DFT results

RhPdZnGa [P4mm], (110) surface, 10.7 Å film by HSE12 → D(E) averaged from about 0.2 eV below to about 0.2 eV above E_F 0.254 states/eV per atom
ZrTiSe2Te2 [P2/m, #10], two-dimensional (2D) nanosheet, 3 layers by DFT (LDA) → D(E) averaged from about 0.2 eV below to about 0.2 eV above E_F 0.298 states/eV per atom
TiWO3 [C2/m, #12], (100) surface, 20.8 Å film by hybrid DFT (HSE06) → D(E) averaged from about 0.2 eV below to about 0.2 eV above E_F 0.234 states/eV per atom
TaW2Mo [F-43m], (110) surface, 9.0 Å film by DFT (r2SCAN) (remark: doubtful) → D(E) averaged from about 0.2 eV below to about 0.2 eV above E_F 0.630 states/eV per atom
Ag4TeSe5 [I4/m, #87], (110) surface, 12.3 Å film by DFT (PBEsol) → D(E) averaged from about 0.2 eV below to about 0.2 eV above E_F 0.479 states/eV per atom
ZrCoNiSn [F-43m, #216], (110) surface, 4.4 Å film by DFT (PBEsol) → D(E) averaged from about 0.2 eV below to about 0.2 eV above E_F 1.143 states/eV per atom
NbAu2 [I4/mmm, #139], (001) surface, 6.0 Å film by hybrid DFT (HSE06) (remark: doubtful) → D(E) averaged from about 0.2 eV below to about 0.2 eV above E_F 1.089 states/eV per atom
ScNi2Al [Fm-3m], (110) surface, 8.5 Å film by DFT (PBEsol) → D(E) averaged from about 0.2 eV below to about 0.2 eV above E_F 0.665 states/eV per atom
Mg4IrCu2 [R-3m, #166] by DFT (PBEsol) → D(E) averaged from about 0.2 eV below to about 0.2 eV above E_F 0.432 states/eV per atom, G_H 31.86 GPa, VRH Young's modulus 83.62 GPa, single-crystal elastic constant C11 126.9 GPa, single-crystal elastic constant C12 74.57 GPa, single-crystal elastic constant C13 40.67 GPa
CoNiCu [P4/nmm] by SCAN+rVV10 → D(E) averaged from about 0.2 eV below to about 0.2 eV above E_F 0.656 states/eV per atom, spin polarisation of the electronic states near the Fermi level -56.58 %, highest spin moment of any atom 1.905 μ_B
CoAg3Cu2 [C2/m, #12], (100) surface, 4.1 Å film by hybrid DFT (HSE06) → D(E) averaged from about 0.2 eV below to about 0.2 eV above E_F 0.273 states/eV per atom, spin polarisation of the electronic states near the Fermi level -4.07 %, highest spin moment of any atom 1.988 μ_B
Ti3MoRu2 [P4/mmm, #123], (110) surface, 8.7 Å film by BEEF-vdW → D(E) averaged from about 0.2 eV below to about 0.2 eV above E_F 0.958 states/eV per atom